First-principles data

1. interstitial O atom in the vicinity of the a-HfO2/a-InGaZn4O7 interface, 0.3 Å into amorphous HfO2 from interface 2, bonded to 1 O at charge +2 and to 1 Hf + 1 In + 1 Zn at charge -2: DFT (r2SCAN) (remark: one site in one model; a metastable level in HSE06; includes a wider rearrangement of the stack; the defect moves or rebonds away from this site; not converged with the cell's size; the same calculation in HSE06 missed its lab check) transition level above valence band of amorphous InGaZn4O7 (0/-1) 1.21 eV
2. N-on-O substitutional defect near the amorphous Al2O3/amorphous InGaZn4O7 heterointerface, a-InGaZn4O7 side of interface 1, d = 2.2 Å: hybrid DFT (HSE06) (remark: one site in one model; a metastable level; the glass itself may hold the carrier; this method missed its lab check) transition level above valence band of amorphous InGaZn4O7 (+1/0) 0.69 eV